First-principles data

[LC-ωPBE-D3(BJ)/SMD//B3LYP-D4] aqueous Zr-O scission with H2SO4 as the etching species (Zr(OH)3-OZr(OH)3 cluster for ZrO2), microsolvated by 3 additional H2O, c(preassociated etchant) = 1 mol/L, entering ligand first adds to the metal center (remark: this method missed its lab check; includes the metal's uptake of water; the metal may hold too few waters; forms with a further bridge, which can be much lower, were left out): G_rel of the 1st TS (forming Zr–O bond, 25 °C, zero at separated reactants) = -103.9 kJ/mol, Gibbs free energy of the second intermediate (bond intact, new non-water ligand on the metal) relative to the separated reactants at 25 °C = -157.2 kJ/mol, Gibbs free energy of the third intermediate (bond intact, new non-water ligand on the metal) relative to the separated reactants at 25 °C = -123.6 kJ/mol
[r²SCAN] an extra Rh atom in borosilicate glass with four B to 15 Si, charge +1, mean over cells' lowest sites (remark: the glass is a bond-switching model): Bader charge of Rh = 0.76 e, net spin moment = 2 μ_B
[LAK on r²SCAN geometries] non-crystalline In-Ga oxide of metal composition In:Ga = 1:5, O atom (bonded to 1 In and 2 Ga at 1.82 to 2.15 Å), pristine structure from quench run 4 (remark: such values missed their lab check; a learned potential made the glass): electric quadrupole coupling constant C_Q of the O-17 nucleus = 5.62 MHz
[r²SCAN+rVV10] clean (111) surface of aluminum, Cl atom (bonded to W) of intact adsorbed WCl5, θ = 0.91 nm⁻² (remark: may be in another magnetic state): bond distance R(Cl–W) = 2.36 Å, height above the topmost non-hydrogen atom of the adsorbate-free surface = 4.6 Å